Relaxed structures from a DFT study of C on O's site next to interstitial Li in SiO2 (P3221)

They can include metastable forms and reference structures, such as a clean host or a free molecule. Learned potentials proposed many of the starting structures, and made any amorphous part.

A periodic cell (CLiO95Si48, net moment 1 μB), relaxed in HSE06:
145
Lattice="-12.4556 4.3147 0 -2.4911 -12.9442 0 7.4733 4.3147 10.9336" pbc="T T T"
Si -13.664 -6.378 0.008
Si -3.697 -6.381 0.048
Si -11.099 -2.119 0.022
Si -6.169 -10.722 0.078
Si -1.124 -2.246 0.157
C -4.404 -1.633 0.35
O -12.206 -6.157 0.644
O -7.184 2.574 0.62
O -4.707 -10.471 0.702
O -7.226 -6.134 0.689
O -2.268 -6.102 0.742
O -9.665 -1.881 0.712
O -12.132 2.519 0.693
O -9.722 -6.865 1.064
O -12.213 -2.496 1.124
O -7.111 -2.431 1.136
O -9.648 1.825 1.117
O -2.231 -11.162 1.161
O -4.756 -6.847 1.18
O -4.711 1.99 1.294
O -2.057 -2.745 1.366
Si -11.126 -6.552 1.784
Si -1.177 -6.546 1.843
Si -8.563 -2.256 1.832
Si -3.558 -2.305 1.834
Si -11.068 2.071 1.837
Si -6.208 2.164 1.842
Si -3.662 -10.888 1.855
Si -6.199 -6.575 1.85
O -4.27 -3.602 2.463
O -11.575 0.714 2.531
O -6.701 0.771 2.469
O -11.61 -7.874 2.564
O -6.735 -7.91 2.577
O -1.668 -7.897 2.573
O -8.996 -3.624 2.565
O -1.645 0.695 2.574
O -10.97 -5.336 2.826
O -3.542 -9.705 2.94
O -1.02 -5.377 2.938
O -8.502 -1.072 2.924
O 1.493 -1.073 2.932
O -6.1 -5.403 2.951
O -3.468 -1.157 2.968
O -6.204 3.312 2.973
Si -10.04 -4.277 3.614
Si -5.158 -4.285 3.625
Si -0.073 -4.286 3.648
Si -7.572 0.045 3.616
Si -7.685 -8.597 3.689
Si -2.614 -8.606 3.669
Si -2.588 -0.012 3.678
Si -10.049 4.35 3.667
O -10.993 -3.152 4.256
O -6.076 -3.186 4.35
O -1.014 -3.171 4.335
O -3.585 1.073 4.321
O -3.577 -7.529 4.386
O -8.516 1.122 4.352
O 1.436 1.11 4.37
O -8.59 -7.511 4.451
O -4.182 -4.981 4.709
O -6.555 -0.621 4.668
O -1.679 -9.315 4.775
O -9.216 -5.007 4.787
O 0.846 -4.976 4.77
O -1.668 -0.67 4.827
O -9.124 3.644 4.78
O -4.255 3.582 4.754
Si 1.334 -6.366 5.44
Si -6.148 -1.982 5.432
Si -3.729 2.225 5.438
Si -8.73 -6.332 5.546
Si -3.7 -6.323 5.454
Si -1.169 -2.056 5.486
Si -8.648 2.269 5.478
Si 1.283 2.264 5.488
O -2.273 -6.051 6.139
O -4.677 -1.778 6.077
O -2.291 2.504 6.104
O -7.281 -6.082 6.211
O -9.718 -1.811 6.155
O 0.248 -1.794 6.198
O -7.228 2.523 6.191
O 2.696 2.506 6.218
O 0.205 -6.862 6.488
O -4.764 -6.726 6.608
O -2.235 -2.563 6.591
O 2.738 -2.514 6.587
O -7.185 -2.321 6.585
O -4.755 1.737 6.58
O 0.194 1.807 6.586
O -7.276 6.164 6.698
Si -1.195 -6.588 7.217
Si -3.677 -2.255 7.239
Si -6.2 -6.539 7.301
Si -8.66 -2.299 7.306
Si 1.311 -2.309 7.295
Si -6.166 2.031 7.3
Si -1.247 2.071 7.251
Si 3.722 2.012 7.36
O -1.736 -7.953 7.886
O 0.825 -3.699 7.94
O -8.974 -3.658 7.985
O -4.233 -3.595 7.959
O 3.262 0.583 7.968
O -6.665 0.699 8.035
O -1.719 0.719 7.982
O -4.146 5.041 8.027
O -1.173 3.268 8.33
O -1.045 -5.482 8.382
O -6.132 -5.374 8.45
O 3.862 -5.367 8.38
O -3.555 -1.117 8.372
O -5.978 3.194 8.401
O 1.415 -1.21 8.471
O 3.714 3.075 8.565
Si -0.188 4.338 9.017
Si -0.075 -4.403 9.075
Si -5.106 -4.293 9.103
Si 2.337 -0.067 9.125
Si -7.64 -0.011 9.111
Si -2.601 -0.041 9.094
Si -5.022 4.253 9.129
Li -7.924 -4.369 9.168
O -6.138 -3.274 9.838
O -0.992 -3.312 9.825
O 1.375 1.051 9.782
O -1.066 5.472 9.753
O 3.917 -3.215 9.865
O -3.538 0.996 9.886
O -5.968 5.275 9.94
Si 4.069 3.632 10.026
O 1.28 -7.738 10.105
O 0.889 -5.127 10.143
O -1.62 -0.776 10.138
O 0.725 3.603 10.115
O -4.16 -4.974 10.203
O -6.694 -0.727 10.222
O -4.032 3.549 10.181
O 3.278 -0.701 10.276
O 5.67 3.375 10.381
Si 1.331 2.288 10.832
Si -1.154 -2.117 10.893
Si -1.149 6.605 10.894

A periodic cell (CLiO95Si48, charge -1), relaxed in HSE06:
145
Lattice="-12.4556 4.3147 0 -2.4911 -12.9442 0 7.4733 4.3147 10.9336" pbc="T T T"
Si -13.681 -6.381 0.014
Si -11.096 -2.115 0.035
Si -6.164 -10.742 0.059
Si -3.723 -6.383 0.055
Si -1.153 -2.229 0.17
C -4.398 -1.654 0.349
O -7.189 2.618 0.592
O -4.717 -10.458 0.719
O -12.223 -6.16 0.654
O -7.233 -6.141 0.713
O -2.283 -6.112 0.735
O -9.668 -1.882 0.732
O -12.125 2.528 0.656
O -9.733 -6.86 1.061
O -12.225 -2.491 1.125
O -7.1 -2.442 1.149
O -9.647 1.841 1.104
O -2.246 -11.175 1.163
O -4.764 -6.861 1.202
O -4.722 2.002 1.27
O -2.02 -2.693 1.431
Si -11.134 -6.548 1.787
Si -1.19 -6.538 1.839
Si -8.539 -2.263 1.831
Si -3.589 -2.278 1.78
Si -11.078 2.084 1.808
Si -6.217 2.18 1.808
Si -3.679 -10.902 1.863
Si -6.202 -6.57 1.876
O -6.758 0.802 2.419
O -4.246 -3.611 2.456
O -11.581 0.73 2.516
O -11.606 -7.87 2.573
O -6.742 -7.898 2.613
O -1.676 -7.887 2.578
O -8.995 -3.629 2.568
O -1.666 0.686 2.582
O -10.98 -5.327 2.821
O -3.535 -9.717 2.948
O -1.03 -5.364 2.927
O -8.499 -1.085 2.938
O 1.489 -1.063 2.911
O -6.095 -5.395 2.968
O -3.456 -1.222 3.037
O -6.212 3.316 2.955
Si -10.038 -4.278 3.615
Si -5.129 -4.272 3.613
Si -0.08 -4.27 3.631
Si -7.56 0.047 3.59
Si -7.704 -8.605 3.7
Si -2.614 -8.612 3.673
Si -2.602 -0.046 3.685
Si -10.051 4.343 3.664
O -10.985 -3.153 4.266
O -1.006 -3.165 4.346
O -3.594 1.053 4.33
O -3.579 -7.543 4.399
O -6.045 -3.183 4.364
O -8.498 1.098 4.375
O 1.441 1.102 4.375
O -8.621 -7.536 4.472
O -6.479 -0.594 4.593
O -4.172 -4.989 4.71
O 0.847 -4.973 4.741
O -1.667 -9.319 4.769
O -9.222 -5.027 4.779
O -1.648 -0.649 4.849
O -9.128 3.62 4.768
O -4.282 3.558 4.761
Si 1.338 -6.351 5.433
Si -6.102 -1.94 5.395
Si -3.743 2.203 5.441
Si -3.704 -6.33 5.459
Si -1.158 -2.043 5.49
Si -8.643 2.258 5.482
Si 1.288 2.261 5.492
Si -8.75 -6.345 5.56
O -9.717 -1.771 6.146
O -4.642 -1.741 6.067
O -2.307 2.497 6.105
O -7.289 -6.107 6.2
O -2.279 -6.064 6.153
O 0.264 -1.79 6.194
O -7.227 2.53 6.2
O 2.694 2.503 6.223
O 0.209 -6.839 6.483
O -7.161 -2.201 6.545
O -4.775 -6.733 6.608
O -2.217 -2.554 6.605
O 2.746 -2.518 6.595
O -4.764 1.72 6.593
O 0.182 1.809 6.574
O -7.291 6.169 6.718
Si -1.189 -6.588 7.227
Si -3.665 -2.239 7.237
Si -1.251 2.082 7.25
Si -6.211 -6.54 7.302
Si -8.631 -2.277 7.266
Si 1.32 -2.293 7.304
Si -6.172 2.032 7.314
Si 3.712 2.054 7.401
O -1.714 -7.953 7.901
O -8.89 -3.678 7.864
O 0.829 -3.684 7.946
O -4.249 -3.574 7.945
O 3.249 0.63 8.02
O -1.72 0.735 7.993
O -4.16 5.053 8.049
O -6.689 0.707 8.05
O -1.18 3.298 8.302
O -1.041 -5.468 8.379
O -6.141 -5.361 8.43
O 3.861 -5.389 8.396
O -3.546 -1.111 8.38
O -5.972 3.192 8.413
O 1.42 -1.188 8.463
O 3.713 3.164 8.544
Si -0.173 4.327 9.028
Si -0.065 -4.398 9.08
Si -5.125 -4.279 9.087
Si -7.659 -0.015 9.125
Si -2.593 -0.033 9.104
Li -8.008 -4.388 9.167
Si 2.302 -0.026 9.161
Si -5.033 4.261 9.153
O -1.059 5.48 9.742
O -6.147 -3.259 9.831
O -0.985 -3.309 9.834
O 1.279 1.04 9.788
O 3.889 -3.228 9.878
O -3.535 0.994 9.903
O -5.984 5.26 9.974
O 1.329 -7.727 10.069
O 0.9 -5.123 10.14
O -1.615 -0.775 10.144
O 0.698 3.574 10.123
Si 4.002 3.591 10.091
O -4.174 -4.965 10.18
O -6.705 -0.721 10.238
O -4.026 3.548 10.187
O 3.235 -0.718 10.288
O 5.658 3.38 10.37
Si -1.152 -2.116 10.9
Si 1.402 2.291 10.863
Si -1.152 6.618 10.874

A periodic cell (CLiO95Si48, net moment 1 μB), relaxed in DD-r2SCAN (41.7% exact exchange):
145
Lattice="-12.2604 4.2471 0 -2.4521 -12.7414 0 7.3562 4.2471 10.7833" pbc="T T T"
Si -13.44 -6.262 0.007
Si -3.629 -6.264 0.037
Si -10.925 -2.054 0.024
Si -6.066 -10.522 0.079
Si -1.105 -2.187 0.149
C -4.332 -1.584 0.357
O -11.977 -6.062 0.605
O -7.072 -6.037 0.647
O -7.028 2.518 0.589
O -4.597 -10.291 0.662
O -2.189 -6.009 0.685
O -9.482 -1.838 0.671
O -11.907 2.459 0.656
O -9.528 -6.759 1.104
O -11.982 -2.472 1.149
O -2.162 -10.99 1.174
O -4.641 -6.739 1.191
O -6.982 -2.417 1.159
O -9.457 1.798 1.154
O -4.596 1.94 1.312
O -2.006 -2.691 1.362
Si -3.601 -10.742 1.828
Si -10.952 -6.482 1.77
Si -6.09 -6.494 1.824
Si -1.154 -6.473 1.815
Si -3.506 -2.29 1.822
Si -8.436 -2.245 1.814
Si -10.891 2.006 1.824
Si -6.096 2.096 1.824
O -4.212 -3.596 2.406
O -6.61 0.709 2.414
O -11.466 -7.811 2.488
O -6.644 -7.831 2.503
O -1.678 -7.822 2.493
O -8.912 -3.61 2.494
O -11.416 0.649 2.473
O -1.659 0.636 2.487
O -10.848 -5.309 2.848
O -3.516 -9.606 2.948
O -6.028 -5.356 2.947
O -1.041 -5.338 2.935
O -8.396 -1.098 2.928
O 1.423 -1.103 2.941
O -3.447 -1.188 2.984
O -6.123 3.214 2.966
Si -7.585 -8.463 3.637
Si -2.607 -8.475 3.62
Si -9.929 -4.218 3.576
Si -5.105 -4.219 3.581
Si -0.108 -4.229 3.605
Si -7.485 0.041 3.577
Si -2.578 -0.015 3.629
Si -9.934 4.275 3.622
O -10.865 -3.077 4.181
O -1.03 -3.09 4.246
O -3.555 1.091 4.232
O -3.554 -7.372 4.287
O -8.475 -7.348 4.344
O -6.008 -3.092 4.254
O -8.418 1.146 4.256
O 1.379 1.135 4.275
O -4.151 -4.863 4.697
O -6.493 -0.57 4.667
O -4.206 3.567 4.731
O -1.679 -9.123 4.751
O -9.095 -4.885 4.762
O 0.795 -4.871 4.751
O -1.653 -0.617 4.788
O -9.018 3.625 4.76
Si 1.311 -6.255 5.379
Si -3.638 -6.208 5.385
Si -1.138 -1.998 5.408
Si -6.048 -1.936 5.371
Si -3.659 2.21 5.368
Si -8.507 2.255 5.407
Si 1.276 2.256 5.416
Si -8.578 -6.211 5.47
O -2.2 -5.963 6.026
O -9.529 -1.791 6.043
O -4.573 -1.752 5.977
O -2.209 2.46 5.988
O -7.12 -5.983 6.089
O 0.294 -1.765 6.069
O -7.072 2.488 6.068
O 2.705 2.473 6.089
O 0.239 -6.762 6.46
O -2.158 -2.509 6.536
O 2.742 -2.485 6.543
O -7.035 -2.313 6.543
O -4.637 1.707 6.529
O 0.241 1.786 6.543
O -4.648 -6.642 6.558
O -7.114 6.047 6.633
Si -1.177 -6.508 7.135
Si -3.608 -2.24 7.148
Si -6.093 -6.464 7.204
Si -8.523 -2.31 7.207
Si 1.3 -2.291 7.196
Si -6.065 1.968 7.198
Si -1.215 2.011 7.156
Si 3.685 1.97 7.25
O -1.746 -7.865 7.764
O -8.855 -3.679 7.829
O 0.779 -3.671 7.803
O -4.171 -3.586 7.821
O 3.186 0.557 7.831
O -1.707 0.653 7.834
O -6.604 0.632 7.867
O -4.12 4.916 7.88
O -1.067 -5.428 8.311
O 3.774 -5.36 8.317
O -3.53 -1.14 8.304
O -5.917 3.084 8.336
O -1.193 3.17 8.261
O -6.045 -5.333 8.369
O 1.365 -1.215 8.379
O 3.65 3.009 8.456
Si -0.23 4.265 8.908
Li -7.797 -4.315 9.04
Si -0.117 -4.32 8.956
Si -5.038 -4.232 8.984
Si 2.273 -0.058 8.997
Si -7.553 -0.026 8.981
Si -2.594 -0.033 8.973
Si -4.99 4.186 9.007
O -1.025 -3.202 9.649
O 1.327 1.07 9.625
O -1.097 5.417 9.6
O -6.062 -3.193 9.671
O 3.824 -3.139 9.687
O -3.515 1.049 9.693
O -5.931 5.24 9.755
O 1.24 -7.568 9.926
Si 4.004 3.614 9.881
O 0.671 3.581 10.031
O 0.834 -4.983 10.057
O -4.109 -4.859 10.113
O -6.604 -0.679 10.111
O -1.639 -0.705 10.064
O -4.017 3.555 10.104
O 3.208 -0.656 10.155
O 5.586 3.379 10.267
Si 1.299 2.268 10.7
Si -1.136 -2.053 10.754
Si -1.124 6.517 10.759

A periodic cell (CLiO95Si48, charge -1), relaxed in DD-r2SCAN (41.7% exact exchange):
145
Lattice="-12.2604 4.2471 0 -2.4521 -12.7414 0 7.3562 4.2471 10.7833" pbc="T T T"
Si -13.456 -6.269 0.01
Si -3.656 -6.273 0.041
Si -10.921 -2.052 0.033
Si -6.059 -10.54 0.06
Si -1.134 -2.168 0.158
C -4.324 -1.605 0.353
O -11.99 -6.069 0.607
O -11.905 2.471 0.62
O -7.034 2.556 0.562
O -4.6 -10.285 0.673
O -7.076 -6.045 0.666
O -2.206 -6.024 0.675
O -9.486 -1.836 0.688
O -9.536 -6.759 1.098
O -11.994 -2.471 1.145
O -9.46 1.811 1.134
O -2.171 -11.004 1.179
O -4.647 -6.759 1.211
O -6.97 -2.43 1.168
O -4.603 1.966 1.293
O -1.971 -2.641 1.418
Si -3.615 -10.758 1.835
Si -10.958 -6.482 1.766
Si -6.091 -6.49 1.847
Si -1.168 -6.469 1.807
Si -8.412 -2.253 1.809
Si -3.535 -2.262 1.764
Si -10.903 2.018 1.792
Si -6.103 2.111 1.792
O -4.185 -3.606 2.394
O -6.657 0.737 2.366
O -11.462 -7.811 2.489
O -6.654 -7.819 2.536
O -1.683 -7.818 2.494
O -8.91 -3.615 2.491
O -1.677 0.625 2.495
O -11.423 0.661 2.452
O -10.855 -5.304 2.838
O -1.049 -5.33 2.921
O -8.387 -1.112 2.938
O 1.419 -1.098 2.92
O -3.511 -9.618 2.953
O -6.018 -5.348 2.959
O -3.432 -1.254 3.045
O -6.137 3.217 2.95
Si -7.474 0.044 3.549
Si -7.604 -8.473 3.648
Si -2.606 -8.483 3.62
Si -9.926 -4.222 3.57
Si -5.072 -4.206 3.565
Si -0.113 -4.217 3.585
Si -2.591 -0.053 3.633
Si -9.935 4.267 3.615
O -10.858 -3.082 4.183
O -3.565 1.064 4.239
O -3.554 -7.385 4.294
O -5.973 -3.085 4.258
O -1.022 -3.09 4.256
O -8.407 1.126 4.269
O 1.383 1.127 4.274
O -8.505 -7.375 4.368
O -6.426 -0.54 4.602
O -1.668 -9.128 4.743
O -9.098 -4.904 4.749
O -4.138 -4.87 4.696
O 0.801 -4.871 4.719
O -4.23 3.538 4.734
O -9.02 3.606 4.746
O -1.635 -0.602 4.803
Si -6.001 -1.897 5.334
Si -3.639 -6.215 5.387
Si 1.318 -6.244 5.367
Si -1.127 -1.991 5.409
Si -8.501 2.245 5.407
Si -3.671 2.184 5.367
Si 1.281 2.25 5.415
Si -8.596 -6.221 5.483
O -2.203 -5.978 6.036
O -9.522 -1.76 6.025
O -4.535 -1.718 5.965
O -2.222 2.449 5.984
O -7.125 -6.006 6.076
O 0.31 -1.762 6.06
O -7.068 2.488 6.07
O 2.705 2.466 6.086
O 0.245 -6.744 6.448
O -2.139 -2.503 6.549
O 2.751 -2.486 6.548
O -7.006 -2.213 6.505
O -4.643 1.689 6.54
O 0.232 1.784 6.528
O -4.657 -6.649 6.554
O -7.126 6.056 6.653
Si -1.167 -6.513 7.139
Si -3.595 -2.227 7.144
Si -6.102 -6.467 7.2
Si -8.49 -2.294 7.163
Si 1.31 -2.274 7.2
Si -6.069 1.968 7.208
Si -1.218 2.017 7.151
Si 3.676 2.015 7.288
O -8.77 -3.7 7.711
O -1.724 -7.868 7.775
O 0.786 -3.656 7.804
O -4.187 -3.567 7.806
O -1.707 0.663 7.84
O -6.622 0.639 7.883
O 3.177 0.608 7.884
O -4.131 4.924 7.895
O -1.199 3.194 8.232
O -1.057 -5.419 8.304
O 3.776 -5.381 8.318
O -6.052 -5.324 8.349
O -3.52 -1.136 8.31
O -5.914 3.085 8.341
O 1.367 -1.19 8.365
O 3.647 3.109 8.425
Si -0.214 4.252 8.917
Li -7.866 -4.329 9.033
Si -0.102 -4.318 8.956
Si -5.055 -4.222 8.966
Si -7.569 -0.035 8.989
Si -2.583 -0.029 8.981
Si 2.24 -0.019 9.03
Si -5.001 4.194 9.025
O 1.237 1.06 9.633
O -1.088 5.422 9.584
O -6.072 -3.186 9.664
O -1.014 -3.205 9.655
O 3.797 -3.16 9.699
O -3.509 1.045 9.707
O -5.945 5.227 9.783
O 1.277 -7.561 9.897
Si 3.937 3.572 9.945
O 0.853 -4.981 10.048
O 0.647 3.553 10.038
O -4.118 -4.852 10.087
O -6.617 -0.681 10.121
O -1.631 -0.709 10.066
O -4.012 3.552 10.104
O 3.163 -0.683 10.163
O 5.574 3.385 10.25
Si 1.37 2.271 10.73
Si -1.126 6.526 10.736
Si -1.131 -2.056 10.758

A periodic cell (CLiO95Si48, net moment 1 μB), relaxed in r2SCAN:
145
Lattice="-12.2978 4.2601 0 -2.4596 -12.7802 0 7.3787 4.2601 10.8319" pbc="T T T"
Si -13.475 -6.269 0.007
Si -3.635 -6.273 0.032
Si -10.958 -2.044 0.022
Si -6.084 -10.54 0.081
Si -1.109 -2.178 0.144
C -4.345 -1.581 0.361
O -4.589 -10.312 0.639
O -11.989 -6.067 0.59
O -7.068 -6.039 0.632
O -9.491 -1.824 0.65
O -11.926 2.471 0.64
O -7.023 2.526 0.575
O -2.17 -6.018 0.661
O -9.532 -6.783 1.14
O -2.145 -11.035 1.197
O -4.629 -6.77 1.214
O -11.994 -2.495 1.176
O -6.989 -2.445 1.187
O -9.464 1.791 1.181
O -4.584 1.933 1.344
O -2.002 -2.705 1.375
Si -3.61 -10.787 1.833
Si -10.984 -6.514 1.783
Si -6.102 -6.523 1.833
Si -1.154 -6.507 1.82
Si -8.466 -2.265 1.823
Si -3.522 -2.305 1.828
Si -10.924 1.996 1.833
Si -6.107 2.085 1.837
O -4.226 -3.637 2.398
O -6.632 0.676 2.408
O -11.51 -7.874 2.47
O -6.668 -7.885 2.487
O -1.69 -7.881 2.473
O -8.963 -3.652 2.478
O -11.457 0.614 2.462
O -1.675 0.607 2.469
O -10.916 -5.353 2.899
O -3.552 -9.658 2.983
O -6.063 -5.394 2.987
O -1.071 -5.378 2.971
O -3.487 -1.209 3.02
O -8.445 -1.126 2.968
O 1.399 -1.132 2.98
O -6.16 3.201 3.003
Si -2.626 -8.506 3.633
Si -9.979 -4.235 3.597
Si -5.127 -4.234 3.602
Si -0.123 -4.248 3.622
Si -7.52 0.034 3.597
Si -2.601 -0.016 3.643
Si -9.978 4.281 3.637
Si -7.616 -8.49 3.652
O -10.926 -3.075 4.188
O -1.056 -3.087 4.244
O -3.587 1.111 4.233
O -8.52 -7.352 4.338
O -3.584 -7.379 4.281
O -6.045 -3.087 4.257
O -8.468 1.162 4.255
O 1.361 1.152 4.27
O -4.16 -4.852 4.745
O -6.518 -0.548 4.716
O -1.685 -9.125 4.79
O -9.121 -4.869 4.804
O 0.79 -4.862 4.797
O -1.66 -0.593 4.823
O -4.216 3.608 4.776
O -9.05 3.66 4.802
Si 1.324 -6.264 5.408
Si -3.637 -6.222 5.41
Si -1.131 -1.994 5.429
Si -6.057 -1.936 5.402
Si -3.659 2.229 5.394
Si -8.526 2.269 5.431
Si 1.29 2.271 5.437
Si -8.592 -6.218 5.492
O -2.172 -5.98 6.032
O -9.522 -1.777 6.037
O -4.556 -1.749 5.984
O -2.182 2.477 5.991
O -7.108 -5.992 6.09
O 0.328 -1.758 6.067
O -7.064 2.503 6.069
O 2.748 2.49 6.085
O 0.278 -6.789 6.528
O -4.63 -6.681 6.609
O -2.131 -2.52 6.59
O 2.78 -2.504 6.599
O -7.022 -2.333 6.605
O -4.619 1.708 6.584
O 0.275 1.783 6.596
O -7.102 6.054 6.683
Si -6.1 -6.497 7.234
Si -1.169 -6.537 7.174
Si -8.544 -2.332 7.233
Si -3.607 -2.254 7.182
Si 1.312 -2.302 7.227
Si -6.076 1.964 7.23
Si -1.206 2.008 7.189
Si 3.709 1.972 7.277
O -1.748 -7.914 7.789
O -8.902 -3.722 7.83
O 0.775 -3.7 7.82
O -4.174 -3.626 7.836
O 3.197 0.542 7.847
O -1.709 0.626 7.848
O -6.626 0.603 7.876
O -4.137 4.902 7.89
O -1.214 3.164 8.32
O -1.095 -5.453 8.373
O -6.071 -5.367 8.424
O 3.763 -5.398 8.374
O -3.561 -1.159 8.366
O 1.348 -1.225 8.431
O -5.963 3.077 8.397
O 3.647 3.021 8.493
Si -0.134 -4.323 9
Si -5.052 -4.245 9.025
Si 2.27 -0.051 9.036
Si -7.588 -0.028 9.017
Si -2.613 -0.027 9.015
Si -5.025 4.203 9.046
Si -0.242 4.28 8.954
Li -7.82 -4.322 9.068
O 1.308 1.095 9.648
O -1.128 5.455 9.62
O -6.093 -3.186 9.694
O -1.057 -3.184 9.673
O 3.813 -3.13 9.702
O -3.55 1.084 9.705
O -5.981 5.286 9.765
O 1.22 -7.567 9.94
Si 4.007 3.638 9.928
O 0.827 -4.96 10.13
O -1.653 -0.668 10.143
O 0.657 3.623 10.115
O -4.118 -4.843 10.186
O -6.628 -0.652 10.177
O 3.213 -0.628 10.219
O -4.046 3.604 10.178
O 5.607 3.429 10.326
Si -1.137 -2.041 10.809
Si 1.3 2.285 10.757
Si -1.122 6.545 10.811

A periodic cell (CLiO95Si48, charge -1), relaxed in r2SCAN:
145
Lattice="-12.2978 4.2601 0 -2.4596 -12.7802 0 7.3787 4.2601 10.8319" pbc="T T T"
Si -13.489 -6.277 0.009
Si -3.661 -6.282 0.034
Si -10.954 -2.04 0.03
Si -6.077 -10.559 0.062
Si -1.139 -2.16 0.153
C -4.337 -1.599 0.357
O -12.001 -6.076 0.589
O -7.071 -6.045 0.649
O -11.923 2.478 0.604
O -7.029 2.56 0.552
O -4.591 -10.307 0.65
O -2.186 -6.031 0.651
O -9.494 -1.822 0.665
O -9.539 -6.785 1.135
O -2.153 -11.047 1.201
O -4.635 -6.791 1.23
O -12.005 -2.492 1.17
O -6.977 -2.457 1.195
O -9.467 1.803 1.164
O -4.59 1.958 1.329
O -1.966 -2.654 1.432
Si -3.623 -10.802 1.839
Si -10.99 -6.515 1.779
Si -1.168 -6.502 1.812
Si -8.442 -2.271 1.817
Si -3.549 -2.274 1.772
Si -10.936 2.006 1.802
Si -6.113 2.098 1.808
Si -6.102 -6.519 1.852
O -4.201 -3.644 2.385
O -11.462 0.626 2.444
O -6.676 0.702 2.365
O -11.507 -7.874 2.472
O -6.678 -7.873 2.516
O -1.695 -7.877 2.474
O -8.962 -3.655 2.473
O -1.688 0.597 2.478
O -10.923 -5.347 2.887
O -3.547 -9.669 2.988
O -6.051 -5.386 2.998
O -1.077 -5.37 2.958
O -8.437 -1.137 2.975
O 1.393 -1.127 2.958
O -6.173 3.203 2.989
O -3.464 -1.277 3.084
Si -2.626 -8.512 3.632
Si -9.977 -4.238 3.589
Si -5.095 -4.22 3.584
Si -0.127 -4.237 3.604
Si -2.609 -0.054 3.647
Si -7.511 0.037 3.572
Si -9.982 4.274 3.63
Si -7.634 -8.5 3.662
O -10.92 -3.079 4.189
O -3.594 1.084 4.238
O -3.584 -7.39 4.286
O -6.014 -3.083 4.262
O -1.049 -3.088 4.256
O -8.461 1.143 4.268
O 1.362 1.146 4.267
O -8.547 -7.377 4.361
O -4.147 -4.856 4.743
O -6.458 -0.521 4.658
O -1.676 -9.129 4.782
O -9.124 -4.887 4.789
O 0.795 -4.863 4.768
O -1.637 -0.577 4.838
O -9.055 3.642 4.79
O -4.236 3.581 4.777
Si 1.331 -6.255 5.397
Si -3.637 -6.226 5.41
Si -1.12 -1.986 5.431
Si -6.014 -1.901 5.368
Si -3.669 2.204 5.392
Si -8.522 2.26 5.432
Si 1.295 2.266 5.435
Si -8.61 -6.228 5.505
O -2.175 -5.993 6.04
O -9.515 -1.751 6.022
O -4.521 -1.718 5.975
O -2.194 2.466 5.988
O -7.114 -6.012 6.077
O 0.345 -1.757 6.058
O -7.061 2.505 6.071
O 2.749 2.482 6.079
O 0.284 -6.774 6.518
O -4.639 -6.686 6.604
O -2.114 -2.512 6.602
O 2.79 -2.503 6.606
O -6.993 -2.242 6.575
O -4.626 1.692 6.592
O 0.267 1.782 6.583
O -7.116 6.062 6.7
Si -6.109 -6.499 7.229
Si -1.16 -6.542 7.179
Si -8.513 -2.319 7.193
Si 1.321 -2.286 7.233
Si -3.595 -2.242 7.18
Si -6.08 1.965 7.237
Si -1.209 2.013 7.185
Si 3.699 2.018 7.313
O -8.821 -3.743 7.721
O -1.73 -7.917 7.799
O 0.782 -3.686 7.822
O -4.188 -3.608 7.823
O -6.643 0.61 7.887
O -1.709 0.634 7.852
O 3.186 0.593 7.899
O -4.149 4.91 7.903
O -1.222 3.185 8.294
O -6.077 -5.359 8.405
O -1.086 -5.445 8.366
O 3.766 -5.42 8.374
O -3.553 -1.155 8.373
O 1.347 -1.2 8.419
O -5.96 3.076 8.401
O 3.645 3.126 8.456
Si -0.119 -4.322 9.001
Si -5.067 -4.237 9.009
Si -7.602 -0.038 9.022
Si -2.604 -0.023 9.022
Si -0.228 4.267 8.963
Li -7.881 -4.335 9.063
Si 2.235 -0.01 9.067
Si -5.036 4.211 9.063
O -1.12 5.459 9.606
O -6.104 -3.182 9.687
O -1.046 -3.185 9.677
O 3.789 -3.152 9.712
O -3.545 1.082 9.716
O 1.219 1.086 9.657
O -5.997 5.272 9.792
O 1.256 -7.56 9.912
Si 3.942 3.598 9.988
O 0.844 -4.959 10.123
O -1.649 -0.672 10.147
O 0.635 3.597 10.122
O -4.127 -4.838 10.163
O -6.637 -0.655 10.183
O 3.169 -0.656 10.224
O -4.041 3.603 10.177
O 5.596 3.436 10.308
Si -1.132 -2.043 10.813
Si 1.371 2.289 10.786
Si -1.124 6.552 10.791
